formula  symmetry  system  functional  result  measured
Nb3Co4Ge4  Immm  -  DFT-r2SCAN  D(E) averaged from about 0.4 eV below to about 0.4 eV above E<sub>F</sub> 0.624 states/eV per atom  -
Y2PtCu4Ga3  P-4m2  neutral Pt-on-Ga antisite (5-fold site), 30-atom cell  DFT-PBEsol  D(E) averaged from about 0.4 eV below to about 0.4 eV above E<sub>F</sub> 0.511 states/eV per atom  -
niobium nitride  P-62m  Mo atom occupying a Nb lattice site (Mo<sub>Nb</sub>) (3-fold site), 1 in every 18 substituted  HSE12s+SOC  D(E) averaged from about 0.4 eV below to about 0.4 eV above E<sub>F</sub> 0.157 states/eV per atom  -
NbSi<sub>4</sub>C<sub>5</sub>  R3m  -  GFN1-xTB (tight binding)  D(E) averaged from about 0.4 eV below to about 0.4 eV above E<sub>F</sub> 0.329 states/eV per atom  -
ZrHfAsP  R3m  -  DFT-HSE06  D(E) averaged from about 0.4 eV below to about 0.4 eV above E<sub>F</sub> 0.134 states/eV per atom  -
Sn<sub>4</sub>Sb<sub>2</sub>TeSe  Fmm2  neutral Te on the Sn site (Te<sub>Sn</sub>) (next to 2 Sb, 2 Se and 2 Te), 32-atom supercell  DFT-PBEsol  D(E) averaged from about 0.4 eV below to about 0.4 eV above E<sub>F</sub> 0.432 states/eV per atom  -
InCu<sub>6</sub>Ag  P-6m2  -  BEEF-vdW  D(E) averaged from about 0.4 eV below to about 0.4 eV above E<sub>F</sub> 0.259 states/eV per atom  -
Rh<sub>3</sub>Ti<sub>2</sub>Mg  P4/mmm  -  HSE12s  D(E) averaged from about 0.4 eV below to about 0.4 eV above E<sub>F</sub> 0.534 states/eV per atom  -
Mo<sub>3</sub>TaC<sub>2</sub>N<sub>2</sub>  P-6m2  -  SCAN+rVV10  D(E) averaged from about 0.4 eV below to about 0.4 eV above E<sub>F</sub> 0.246 states/eV per atom  -
tau-manganese aluminum  P4/mmm  -  DFT-HSE06  D(E) averaged from about 0.4 eV below to about 0.4 eV above E<sub>F</sub> 0.397 states/eV per atom; spin polarization P close to the Fermi level -46.79 %; largest local spin magnetic moment μ<sub>spin</sub> 3.666 Bohr magnetons  MnAl (τ, P4/mmm): ordered moment 1.94 μB (for Mn)
CuRuW<sub>2</sub>Nb<sub>4</sub>  R-3m  neutral missing W atom (V<sub>W</sub>), 32-atom supercell  r2SCAN+SOC  D(E) averaged from about 0.4 eV below to about 0.4 eV above E<sub>F</sub> 0.593 states/eV per atom  -
In<sub>2</sub>Cu<sub>6</sub>Y<sub>6</sub>Ge  C2/m  -  DFT-PBEsol  D(E) averaged from about 0.4 eV below to about 0.4 eV above E<sub>F</sub> 0.702 states/eV per atom; formation energy referenced to the Cmmm phases of Y<sub>2</sub>Cu<sub>2</sub>Ge and Y<sub>2</sub>Cu<sub>2</sub>In 7.672 meV atom⁻¹  -